Computed values

Compound & Symmetry & Case & Theory & Calculated widest gap in the density of states around E$_{F}$ [eV] & Calculated gap between the highest occupied and lowest unoccupied levels [eV] & net spin magnetisation per cell [μ_B] \\
\hline
Be2H3BO5 & P1 & neutral H vacancy (site 1 of 3), 33-atom cell & PBE0-1/3 & 4.532 & 4.080 & 1 \\